formula  functional  remark  result
Al(N(CH3)2)2(CH3) adsorbed on Al-terminated γ-TiAl(110)  rev-vdW-DF2  -  ΔZPE of adsorption 0.06 eV; net adsorbate charge (Bader partitioning of the electron density) -0.89 e; Δφ on adsorption at 1.37 nm² per adsorbate -0.56 eV; highest harmonic wavenumber of the adsorbate 3007 cm^-1
AlCl adsorbate on Ru(0001)  rev-vdW-DF2  -  ΔZPE of adsorption 0.04 eV; net adsorbate charge (Bader partitioning of the electron density) 0.92 e; Δφ on adsorption at 1.02 nm² per adsorbate 0.33 eV; highest harmonic wavenumber of the adsorbate 558 cm^-1
Si₃H₈ on the Ni/Si-terminated NiSi(010) surface (b < a < c setting)  rev-vdW-DF2  an adsorbate has partly split; some starts fell apart, so it may be short-lived  ΔZPE of adsorption 0.02 eV; net adsorbate charge (Bader partitioning of the electron density) 0.11 e; Δφ on adsorption at 1.16 nm² per adsorbate -0.18 eV; highest harmonic wavenumber of the adsorbate 2148 cm^-1
Mo(C6H6)2 adsorbed on Si-terminated tetragonal MoSi2(112)  rev-vdW-DF2  -  ΔZPE of adsorption 0.07 eV; net adsorbate charge (Bader partitioning of the electron density) 0.36 e; Δφ on adsorption at 1.65 nm² per adsorbate -1.38 eV; highest harmonic wavenumber of the adsorbate 3100 cm^-1
CH3NH2 adsorbed on Co/Si-terminated CoSi2(110)  rev-vdW-DF2  -  ΔZPE of adsorption 0.09 eV; net adsorbate charge (Bader partitioning of the electron density) 0.12 e; Δφ on adsorption at 1.21 nm² per adsorbate -0.81 eV; highest harmonic wavenumber of the adsorbate 3395 cm^-1
HCl adsorbate on Mo(110)  rev-vdW-DF2  some starts fell apart, so it may be short-lived  ΔZPE of adsorption 0.02 eV; net adsorbate charge (Bader partitioning of the electron density) -0.02 e; Δφ on adsorption at 1.12 nm² per adsorbate -0.40 eV; highest harmonic wavenumber of the adsorbate 2615 cm^-1
SiH₄ on Si-terminated tetragonal WSi₂(112)  rev-vdW-DF2  -  ΔZPE of adsorption 0.02 eV; net adsorbate charge (Bader partitioning of the electron density) -0.03 e; Δφ on adsorption at 1.24 nm² per adsorbate -0.03 eV; highest harmonic wavenumber of the adsorbate 2175 cm^-1
CoCp(CO)2 adsorbed on Co/Si-terminated CoSi(100)  rev-vdW-DF2  -  ΔZPE of adsorption 0.01 eV; net adsorbate charge (Bader partitioning of the electron density) -0.18 e; Δφ on adsorption at 1.56 nm² per adsorbate -0.51 eV; highest harmonic wavenumber of the adsorbate 3156 cm^-1